Compound  Space group  Theory  Result
BaMgCu₂P₂  P-3m1, no. 164  HSE12s  C44 38.69 GPa; ν (Hill average) 0.273; longitudinal wave speed cL in a polycrystal 4.964 km/s; transverse wave speed cT in a polycrystalline solid 2.775 km/s; Debye temperature from elastic constants 345.1 K
CsHg₄P₂As  P4/mmm, no. 123  SevenNet-0+D3(BJ) (machine-learned potential)  C44 2.05 GPa; ν (Hill average) 0.422; longitudinal wave speed cL in a polycrystal 1.963 km/s; transverse wave speed cT in a polycrystalline solid 0.720 km/s; Debye temperature from elastic constants 80.97 K
Zn₃GaAl  P6₃mc, no. 186  PET-OMat-S (machine-learned potential)  C44 10.13 GPa; ν (Hill average) 0.425; longitudinal wave speed cL in a polycrystal 3.542 km/s; transverse wave speed cT in a polycrystalline solid 1.276 km/s; Debye temperature from elastic constants 170.7 K
SrMoF₆  P312, no. 149  PET-OMat-S (machine-learned potential)  C44 27.41 GPa; ν (Hill average) 0.327; longitudinal wave speed cL in a polycrystal 3.424 km/s; transverse wave speed cT in a polycrystalline solid 1.737 km/s; Debye temperature from elastic constants 221.7 K
SnSb4Te7  P-3m1  LDA  C44 41.52 GPa; ν (Hill average) 0.236
ScZr₃Ge₂  P-4m2, no. 115  MACE-MPA-0 (machine-learned potential)  C44 61.07 GPa; ν (Hill average) 0.239; longitudinal wave speed cL in a polycrystal 5.257 km/s; transverse wave speed cT in a polycrystalline solid 3.080 km/s; Debye temperature from elastic constants 374.9 K
Cu₂YGaS₄  I-4, no. 82  MACE-MPA-0 (machine-learned potential)  C44 11.18 GPa; ν (Hill average) 0.413; longitudinal wave speed cL in a polycrystal 4.352 km/s; transverse wave speed cT in a polycrystalline solid 1.671 km/s; Debye temperature from elastic constants 203.4 K
RbLi5Bi2  P3m1  optB88-vdW  C44 3.50 GPa; ν (Hill average) 0.278
HgGeSe  P3m1, no. 156  PBEsol  C44 15.11 GPa; ν (Hill average) 0.310; longitudinal wave speed cL in a polycrystal 2.285 km/s; transverse wave speed cT in a polycrystalline solid 1.199 km/s; Debye temperature from elastic constants 139.3 K
BeZnB  F-43m, no. 216  AM05  C44 95.77 GPa; free-carrier plasma energy averaged over all directions 8.554 eV; orientationally averaged ρλ figure of merit 6.954 10⁻¹⁶ Ω m²; ν (Hill average) 0.232; longitudinal wave speed cL in a polycrystal 7.487 km/s; transverse wave speed cT in a polycrystalline solid 4.425 km/s
Ga₆P₅Sb  P3m1, no. 156  PBEsol  C44 36.32 GPa; ν (Hill average) 0.264; empirically estimated Vickers hardness 6.362 GPa; longitudinal wave speed cL in a polycrystal 5.407 km/s; transverse wave speed cT in a polycrystalline solid 3.061 km/s; Debye temperature from elastic constants 365.1 K
Hg₃Zn₃S₂Te₄  P3m1, no. 156  Stillinger-Weber (force field)  C44 18.69 GPa; ν (Hill average) 0.351; longitudinal wave speed cL in a polycrystal 3.442 km/s; transverse wave speed cT in a polycrystalline solid 1.648 km/s; Debye temperature from elastic constants 182.4 K
CaHgO2  R-3m  PET-OMAD-S (machine-learned potential)  C44 14.36 GPa; ν (Hill average) 0.334
ScHfAuZn  P4mm, no. 99  PBEsol  C44 64.42 GPa; free-carrier plasma energy averaged over all directions 3.577 eV; intraband plasma energy for polarisation parallel to the basal plane 3.735 eV; c-axis Drude plasma frequency 3.237 eV; orientationally averaged ρλ figure of merit 13.61 10⁻¹⁶ Ω m²; in-plane ρλ product 12.65 10⁻¹⁶ Ω m²
MgHgSi₂As₄  I-4, no. 82  PET-OMat-S (machine-learned potential)  C44 40.57 GPa; ν (Hill average) 0.284; longitudinal wave speed cL in a polycrystal 4.444 km/s; transverse wave speed cT in a polycrystalline solid 2.439 km/s; Debye temperature from elastic constants 278.8 K
AgGaCl₄  I-4, no. 82  MACE-MPA-0 (machine-learned potential)  C44 3.46 GPa; ν (Hill average) 0.342; longitudinal wave speed cL in a polycrystal 1.730 km/s; transverse wave speed cT in a polycrystalline solid 0.848 km/s; Debye temperature from elastic constants 88.25 K